{"formula": "bare W-terminated WC(0001)", "case": "MoO2Cl2 adsorbed on a full inhibitor layer of aniline (bound by aniline → C6H6N* + ½ H2; 3.4 per nm²), less one molecule per cell,, in-plane cell area 0.88 nm²", "xc": "rev-vdW-DF2//r2SCAN+rVV10", "remark": "not checked against measurements; the layer has a lower form", "molecular adsorption energy (negative if bound) [eV]": -4.37}
{"formula": "low-cristobalite SiO₂(101) carrying 4.9 single (non-geminal) silanols per nm²", "case": "HfCl4 adsorbed on a full inhibitor layer of (dimethylamino)trimethylsilane (bound by SiMe3(NMe2) + H* → SiC3H9* + C2H7N; 2.5 per nm²), in-plane cell area 1.63 nm²", "xc": "ωB97M-V//r2SCAN+rVV10", "remark": "not checked against measurements", "molecular adsorption energy (negative if bound) [eV]": -0.42}
{"formula": "TiN(111) with the next layer's N sites all occupied by O, H on one in three O, and the product of MoO₂Br₂ reacting at O-H* to give O-MoO₂Br* and HBr", "case": "H2 adsorbed, in-plane cell area 0.93 nm²", "xc": "optB88-vdW//r2SCAN+rVV10", "remark": "not checked against measurements; the reference surface relaxed to a lower form", "molecular adsorption energy (negative if bound) [eV]": -0.10}
{"formula": "pristine Si–Co–Si trilayer-terminated CoSi₂(111)", "case": "HfCl4 adsorbed on a full inhibitor layer of butanethiol (bound by BuSH → C4H9S* + H*; 3.6 per nm²), less one molecule per cell,, in-plane cell area 1.10 nm²", "xc": "optB88-vdW//r2SCAN+rVV10", "remark": "not checked against measurements", "molecular adsorption energy (negative if bound) [eV]": -0.83}
{"formula": "amorphous WO₃, OH coverage 4.1 nm⁻² (native WOx model)", "case": "tetrakis(dimethylamido)hafnium adsorbed on a full inhibitor layer of 3-hexyne (bound by hexyne + H* → C6H11*; 2.7 per nm²), less one molecule per cell,, in-plane cell area 1.46 nm²", "xc": "r2SCAN+rVV10", "remark": "not checked against measurements; one patch of a glass that a learned potential made", "molecular adsorption energy (negative if bound) [eV]": -0.96}
{"formula": "non-crystalline Al₂O₃ with 7.2 surface OH groups per square nanometer", "case": "H2 adsorbed on a full inhibitor layer of 2,2,6,6-tetramethyl-3,5-heptanedione (enol) (bound by Hthd + OH* → C11H19O2* + H2O; 1.8 per nm²), in-plane cell area 1.11 nm²", "xc": "r2SCAN+rVV10", "remark": "this method missed its lab check on layers' densities and losses; one patch of a glass that a learned potential made; the slab has a lower form", "molecular adsorption energy (negative if bound) [eV]": -0.11}
{"formula": "bare TaN(100), cubic phase, distorted", "case": "tricarbonyl(2,3-dimethylbutadiene)ruthenium adsorbed, in-plane cell area 1.54 nm²", "xc": "RPBE//r2SCAN+rVV10", "remark": "not checked against measurements; a structure isn't fully relaxed; includes a rearrangement of the surface; its electronic state is in doubt; the adsorbed molecule has a nearly broken bond; the ideal slab's distortion is peculiar to this cell", "molecular adsorption energy (negative if bound) [eV]": -0.73}
{"formula": "amorphous Si3N4 with 4.3 NH2 and 4.3 NH per nm²", "case": "HfCl4 adsorbed on a full inhibitor layer of (3-aminopropyl)triethoxysilane (bound by APTES → SiC9H22NO3* + H*; 1.7 per nm²), less one molecule per cell,, 1.16 nm² cell", "xc": "ωB97M-V//r2SCAN+rVV10", "remark": "not checked against measurements; one patch of a glass that a learned potential made; the slab has a lower form", "molecular adsorption energy (negative if bound) [eV]": -2.60}
{"formula": "hydroxylated wz-ZnO(0001) slab with a bridging OH surface density of 5.6 nm⁻²", "case": "HfCl4 adsorbed on a full inhibitor layer of aniline (bound by aniline + OH* → C6H6N* + H2O; 4.9 per nm²), less one molecule per cell,, in-plane cell area 1.44 nm²", "xc": "HSE06-D3(BJ)//r2SCAN+rVV10", "remark": "not checked against measurements; the polar slab has an unscreened field", "molecular adsorption energy (negative if bound) [eV]": -0.72}
{"formula": "non-crystalline HfO₂ with 6.7 surface OH groups per square nanometer", "case": "HfCl4 adsorbed on a full inhibitor layer of 1,2,4-triazole (bound by triazole + OH* → C2H2N3* + H2O; 4.2 per nm²), in-plane cell area 1.19 nm²", "xc": "ωB97M-V//r2SCAN+rVV10", "remark": "not checked against measurements; one patch of a glass that a learned potential made", "molecular adsorption energy (negative if bound) [eV]": -1.52}
{"formula": "4H-SiC(0001) surface with one OH group bonded to each topmost Si", "case": "bis(ethylbenzene)molybdenum adsorbed, in-plane cell area 0.98 nm²", "xc": "rev-vdW-DF2//r2SCAN+rVV10", "remark": "not checked against measurements; an electron probably moves on adsorption; on the hexagonally stacked one of this polytype's two terraces", "molecular adsorption energy (negative if bound) [eV]": -0.79}
{"formula": "bare W(110) slab", "case": "tris(cyclopentadienyl)lanthanum adsorbed on a full inhibitor layer of aniline (bound by aniline → C6H6N* + ½ H2; 2.7 per nm²), in-plane cell area 1.48 nm²", "xc": "r2SCAN+rVV10", "remark": "not checked against measurements", "molecular adsorption energy (negative if bound) [eV]": -1.23}
{"formula": "bare Mo(110)", "case": "Mo(CO)6 adsorbed on a full inhibitor layer of (dimethylamino)dimethyl(octyl)silane (bound by SiMe2(nOct)(NMe2) → SiC12H28N* + ½ H2; 2.6 per nm²), 1.54 nm² cell", "xc": "rev-vdW-DF2//r2SCAN+rVV10", "remark": "not checked against measurements", "molecular adsorption energy (negative if bound) [eV]": -0.48}
{"formula": "bare Ru(0001) slab", "case": "tricarbonyl(trimethylenemethane)ruthenium adsorbed on a full inhibitor layer of benzoic acid (bound by PhCOOH → C7H5O2* + ½ H2; 1.9 per nm²), less one molecule per cell,, in-plane cell area 1.57 nm²", "xc": "optB88-vdW//r2SCAN+rVV10", "remark": "not checked against measurements", "molecular adsorption energy (negative if bound) [eV]": -3.20}
{"formula": "Si(100)-2×1 fully covered by H–Si–Si–OH dimers with the same orientation along the row", "case": "MoCl5 adsorbed on a full inhibitor layer of (dimethylamino)trimethylsilane (bound by SiMe3(NMe2) + H* → SiC3H9* + C2H7N; 3.4 per nm²), in-plane cell area 1.18 nm²", "xc": "rev-vdW-DF2//r2SCAN+rVV10", "remark": "not checked against measurements", "molecular adsorption energy (negative if bound) [eV]": -0.61}
{"formula": "amorphous MoO3 with 4.1 OH per nm² (a model of molybdenum's native oxide), carrying the product of Mo(cht)(CO)3 → Mo(cht)(CO)2* + CO", "case": "H2 adsorbed, in-plane cell area 1.46 nm²", "xc": "r2SCAN+rVV10", "remark": "not checked against measurements; one patch of a glass that a learned potential made; the precursor's own reaction is doubtful; the reference surface relaxed to a lower form", "molecular adsorption energy (negative if bound) [eV]": -0.30}
{"formula": "bare Cu(111) slab", "case": "Si(NCO)4 adsorbed on a full inhibitor layer of butanethiol (bound by BuSH → C4H9S* + ½ H2; 6.1 per nm²), less one molecule per cell,, in-plane cell area 1.48 nm²", "xc": "r2SCAN+rVV10", "remark": "not checked against measurements", "molecular adsorption energy (negative if bound) [eV]": -0.76}
{"formula": "disordered RuO₂ adlayer on Ru(0001) with surface OH coverage of 3.8 per nm² (model of native RuOx on Ru)", "case": "bis(cyclopentadienyl)ruthenium adsorbed, in-plane cell area 1.57 nm²", "xc": "rev-vdW-DF2//r2SCAN+rVV10", "remark": "not checked against measurements; its electronic state is in doubt; one patch of a glass that a learned potential made", "molecular adsorption energy (negative if bound) [eV]": -0.90}
{"formula": "2×1-reconstructed Ge(100) with both atoms of each dimer terminated by one H apiece", "case": "bis(ethylcyclopentadienyl)ruthenium adsorbed, in-plane cell area 1.28 nm²", "xc": "ωB97M-V//r2SCAN+rVV10", "remark": "not checked against measurements", "molecular adsorption energy (negative if bound) [eV]": -0.80}
{"formula": "amorphous Si₂N₂O surface terminated with 1.7 NH₂, 3.4 OH and 3.4 NH groups per nm²", "case": "tetrakis(tert-butoxo)hafnium adsorbed, in-plane cell area 1.18 nm²", "xc": "rev-vdW-DF2//r2SCAN+rVV10", "remark": "not checked against measurements; a lower, reacted state exists; crowded by its periodic images; one patch of a glass that a learned potential made; the slab has a lower form", "molecular adsorption energy (negative if bound) [eV]": -1.03}
{"formula": "Cu2O(100) with 5.6 bridging OH per nm² (a model of copper's native oxide), carrying the product of Mo(cht)(CO)3 → Mo(cht)(CO)2* + CO", "case": "H2 adsorbed, 1.43 nm² cell", "xc": "HSE06-D3(BJ)//r2SCAN+rVV10", "remark": "not checked against measurements; the reference surface relaxed to a lower form", "molecular adsorption energy (negative if bound) [eV]": -0.12}
{"formula": "Si0.5Ge0.5(100)-(2×1), with one H on each dimer atom", "case": "MoCl5 adsorbed, 1.22 nm² cell", "xc": "r2SCAN+rVV10", "remark": "not checked against measurements; one random arrangement of the alloy", "molecular adsorption energy (negative if bound) [eV]": -0.83}
{"formula": "bare β-Mo2N(001)", "case": "MoO2Cl2 adsorbed, in-plane cell area 1.44 nm²", "xc": "rev-vdW-DF2//r2SCAN+rVV10", "remark": "not checked against measurements; its electronic state is in doubt; r2SCAN+rVV10's magnetism here may be an artefact; the slab has a lower form", "molecular adsorption energy (negative if bound) [eV]": -5.14}
{"formula": "hexagonal La₂O₃(0001) surface with a hydroxyl density of 10.0 OH/nm²", "case": "bis(ethylcyclopentadienyl)ruthenium adsorbed on a full inhibitor layer of aniline (bound by aniline + OH* → C6H6N* + H2O; 3.3 per nm²), in-plane cell area 1.20 nm²", "xc": "r2SCAN+rVV10", "remark": "not checked against measurements; the slab has a lower form; the surface has many forms, and lower ones may exist", "molecular adsorption energy (negative if bound) [eV]": -0.79}